| crystal | symmetry | method | result |
|---|---|---|---|
| Zn$_2$KCs$_3$Br$_8$ | P$\bar{3}$m1, No. 164 | r2SCAN+rVV10 | energy above hull 44 meV/atom; cohesive energy 2.94 eV/atom; density 3.81 g/cm³ |
| Cs$_2$TeBr$_4$Cl$_2$ | I4/mmm, No. 139 | r2SCAN+rVV10 | electron mass (in the ab plane) 0.42 m_e; electron mass (along c) 0.77 m_e |
| nickel disilicide (NiSi$_2$) | Cmce, No. 64 | r2SCAN | resistivity times mean free path along worst axis 23.2 ×10⁻¹⁶ Ω m² |
| CrMn$_4$Se$_8$ | R$\bar{3}$m, No. 166 | r2SCAN | net magnetic moment 1.4 μB/atom |
| MgCaBaSbAs | Cmc2$_1$, No. 36 | r2SCAN+rVV10 | gap slope with pressure -45.1 meV/GPa; calculated gap slope with log volume 1.89 eV; calculated least direct gap slope with log volume 1.55 eV; hydrostatic bulk modulus 41.8 GPa |
| Pt$_4$Ni$_4$V | P1, No. 1 | r2SCAN | field gradient Vzz (V) 1.35 ×10²¹ V/m²; field gradient's asymmetry (V) 0.43; quadrupole coupling size (V) 1.69 MHz; highest NQR line (V) 0.356 MHz |
| La5AlTe4 | I4/m | r2SCAN+rVV10 | shear modulus 29.0 GPa; Young's modulus 74.0 GPa; Poisson ratio 0.28; density 6.05 g/cm³; hydrostatic bulk modulus 55.7 GPa; universal anisotropy index 2.7 |
| AgMgSrGe$_2$ | I$\bar{4}$m2, No. 119 | r2SCAN | plasma frequency 4.27 eV; rms Fermi velocity 8.39 ×10⁵ m/s; resistivity times mean free path 23.1 ×10⁻¹⁶ Ω m²; lowest plasma frequency 3.90 eV; highest plasma frequency 4.44 eV; resistivity times mean free path along best axis 22.2 ×10⁻¹⁶ Ω m² |